DFT results

Crystal  Space group  Case  Method  Remark  Surface energy [J/m²]  measured
hcp Ni  P63/mmc  (10-10) surface, 8.6 Å film  CHGNet 0.3.0 (machine-learned potential)  -  1.82  Ni (Fm-3m): mean surface energy = 2.28 J/m² (solid-vapor surface)
CaCdGeP2  P63mc  (11-20) surface, 4.0 Å film  r²SCAN  doubtful: it includes the strain energy of another functional's geometry  0.62  -